DFT-PBEsol predicts that tetragonal Pb3ZrTi2O9 (P4mm, #99) (biaxially strained by +1% in the (001) plane) has a relative change in the (001) interplanar spacing of -1.663 %.

DFT-PBE predicts that Pb5STe4 (I4/mmm) (-1.5% biaxial strain in the (001) plane) has a relative change in the (001) interplanar spacing of 0.241 %.

DFT-PBE predicts that tetragonal Pt2Ni2GeSi3 (P4mm, #99) (biaxially strained by -2% in the (001) plane) has a relative change in the (001) interplanar spacing of 1.736 %.

DFT-PBEsol gives monoclinic Cu2TlSe2O10 (C2/m, #12) (biaxially strained by -1.5% in the (001) plane) (remark: doubtful) a relative change in the (001) interplanar spacing of 1.657 %.

DFT-PBE predicts that tetragonal W5Mo2 (I4/mmm, #139) (biaxially strained by +2.4% in the (001) plane) has a relative change in the (001) interplanar spacing of -1.649 %.

DFT-PBEsol predicts that tetragonal CdZnTiSe4 (I-4, #82) (biaxially strained by +3% in the (001) plane) has a relative change in the (001) interplanar spacing of -3.607 %.

DFT-PBE gives tetragonal Ba2TiSnO6 (P4/mmm, #123) (biaxially strained by +3% in the (001) plane) a relative change in the (001) interplanar spacing of -1.835 %.

DFT-PBE predicts that CdHgO2 (P4/mmm) (-1.5% biaxial strain in the (001) plane) has a relative change in the (001) interplanar spacing of 2.328 %.

DFT-PBEsol gives matlockite PbFCl (biaxially strained by -2.25% in the (001) plane) a relative change in the (001) interplanar spacing of 3.070 %.

DFT-PBEsol predicts that AlGaAs2 (P-4m2) (-0.8% biaxial strain in the (001) plane) has a relative change in the (001) interplanar spacing of 0.767 %.

DFT-PBE gives tetragonal YPbPS (P4/mmm, #123) (biaxially strained by -1.5% in the (001) plane) a relative change in the (001) interplanar spacing of 0.396 %.

DFT-PBE gives tetragonal InGa2Al5N8 (P-42m, #111) (biaxially strained by -1.5% in the (001) plane) a relative change in the (001) interplanar spacing of 1.613 %.